Calculated properties

| Compound | Case | Method | Remark | Barrier to the wall stepping through the defect in the more favorable direction [eV] | Eb (wall step through the defect, harder direction) [eV] | Overall energy barrier for the domain wall to pass the defect, easier direction [eV] | Overall energy barrier for the domain wall to pass the defect, harder direction [eV] |
|---|---|---|---|---|---|---|---|
| In substituting for Hf at the 180° domain wall on (010) in ferroelectric orthorhombic (Pca2_1) Hf0.5Zr0.5O2 | wall propagation by O passage through the cation plane, tetragonal mode flipped with zero polar-layer shift (local Pbca stacking), (001)-layered cations, defect charge -1, located at (0, 0, 0) of the nonpolar prototype cell, areal defect density 1/(53 Å²) | LDA on r2SCAN+rVV10 geometries | not checked against measurements; uncorrected for its images' field, which can attract the wall | 0.860 | 0.893 | 0.871 | 0.893 |
| N-on-O substitutional defect at the 180° ferroelectric domain wall parallel to (11-20) in R3c LiNbO3 | Y-type domain wall, defect charge -1, position (0.875, 0.25, 0.625) referred to the paraelectric parent's rhombohedral cell, one defect per 82 Å² in the wall plane | HSE06 on r2SCAN+rVV10 geometries | not checked against measurements; uncorrected for its images' field, which can attract the wall | 0.175 | 0.178 | 0.297 | 0.298 |